Simulation summary

PBEsol predicts that a neutral vacant sulfur site (VS) (next to 1 Ta) in a sheet of PtSnTaS6 (27-atom host supercell, chemical potentials taken from the elemental phases) has a defect formation energy of 1.5 eV.
HSE06 gives a neutral calcium self-interstitial (Ca_{i}) in ordered Ba0.75Ca0.25Te (space group Cmmm) (32-atom host supercell, chemical potentials taken from the elemental phases) (remark: doubtful: it includes the strain energy of another functional's geometry) a defect formation energy of 2.3 eV.
rev-vdW-DF2 gives a neutral vacant platinum site (VPt) (3-fold site) in Pt2S3 (platinum sesquisulfide) (space group R-3m) (Pt-rich case, periodic cell with 40 atoms) (remark: doubtful: it includes the strain energy of another functional's geometry) a defect formation energy of 2.3 eV.
HSE06 predicts that a neutral Mg-on-Ca antisite (17-fold site) in Ca3Mg3In8 (space group C2/m) (28-atom cell, from the pure elements) (remark: doubtful: it includes the strain energy of another functional's geometry) has a defect formation energy of 1.6 eV.